AuTeI in P21/c, monoclinic / r2SCAN / minimum atomic pair distance r_min 2.651 angstrom
CaC2-II / r2SCAN / minimum atomic pair distance r_min 1.252 angstrom
TiPdSi2 in P21/m, monoclinic / PBEsol / minimum atomic pair distance r_min 2.330 angstrom
ordered Zr0.5Ti0.5O2 in C2/m, monoclinic / r2SCAN / minimum atomic pair distance r_min 1.754 angstrom
ordered ReSi0.5Ge0.5 in P21, monoclinic / PBEsol / minimum atomic pair distance r_min 2.403 angstrom
InAlPAs in Pm / PBEsol / minimum atomic pair distance r_min 2.377 angstrom
Mg5ZnO6 in C2/m, monoclinic / PBE / minimum atomic pair distance r_min 2.105 angstrom
Ag2CuSn in Pm, monoclinic / PBEsol / minimum atomic pair distance r_min 2.703 angstrom
Ti2Ni2GeSi in P21/m / r2SCAN / minimum atomic pair distance r_min 2.285 angstrom
ordered Ga0.5Al0.5 in C2/m, monoclinic / PBEsol / minimum atomic pair distance r_min 2.832 angstrom
Pb6S5Se in P2/m, monoclinic / PBE / minimum atomic pair distance r_min 2.992 angstrom
ZrNF in P21/c, monoclinic / PBEsol / minimum atomic pair distance r_min 2.103 angstrom
β-Ag2Te in P21/c, monoclinic / PBE / minimum atomic pair distance r_min 2.868 angstrom
NiCu4 in C2/m, monoclinic / LDA / minimum atomic pair distance r_min 2.458 angstrom
ordered TiGe0.5Si1.5 in C2, monoclinic / PBE / minimum atomic pair distance r_min 2.556 angstrom
Ag4SeTe in Pc / r2SCAN / minimum atomic pair distance r_min 2.720 angstrom
SnGeSiN4 in P21/m, monoclinic / LDA / minimum atomic pair distance r_min 1.719 angstrom
chalcopyrite CuGaS2 (110), 5.6 Å film / r2SCAN (remark: doubtful) / minimum atomic pair distance r_min 2.178 angstrom
Cr3S4-type FeTi2S4 in C2/m / PBE / minimum atomic pair distance r_min 2.347 angstrom
Pt3Au in C2/c, monoclinic / PBEsol / minimum atomic pair distance r_min 2.753 angstrom
IrRhPd2 in C2/m / PBEsol / minimum atomic pair distance r_min 2.699 angstrom
ordered Mg0.8Zn0.2O in C2/m, monoclinic / r2SCAN / minimum atomic pair distance r_min 2.090 angstrom
LiAgTa2Te6 in C2/m, monoclinic / PBEsol / minimum atomic pair distance r_min 2.655 angstrom
TiWGa6 in C2/m, monoclinic / PBE / minimum atomic pair distance r_min 2.676 angstrom